Computed values

Compound, Symmetry, Case, Functional, Remark, Result
Sm(CN2)Cl, "P21/m, #11", -, r2SCAN, 4f moments left out, net magnetization 0.00 μ_B/atom
lanthanum iridium oxide (La4IrO7), "C2/m, #12", -, r2SCAN, the magnetic order is undecided, net magnetization 0.03 μ_B/atom
Zr4Ti7SbO24, "P1, #1", "neutral Ti vacancy (V_Ti), Ti-rich chemical potentials", r2SCAN, -, ΔEf 5.49 eV
iron telluride (Fe3Te4), "I-42m, #121", (112) facet, r2SCAN, may be polar, surface energy per unit area 0.19 J/m^2